First-principles data

According to scalar-relativistic LDA, a free pair of neutral helium and titanium atoms (lowest electronic state found, head-on collision, by centre-of-mass energy) (remark: not checked against measurements) has a distance of closest approach (at 1 eV) of 1.464 Å, a distance of closest approach (at 3 eV) of 1.286 Å, a distance of closest approach (at 10 eV) of 1.046 Å, a distance of closest approach (at 30 eV) of 0.802 Å, a distance of closest approach (at 100 eV) of 0.545 Å and a distance of closest approach (at 300 eV) of 0.3657 Å.

At the scalar-relativistic CCSD(T) level, an isolated pair of neutral He and Ni atoms (lowest electronic state found, head-on collision, by centre-of-mass energy) (remark: not checked against measurements) shows a distance of closest approach (at 3000 eV) of 0.1218 Å.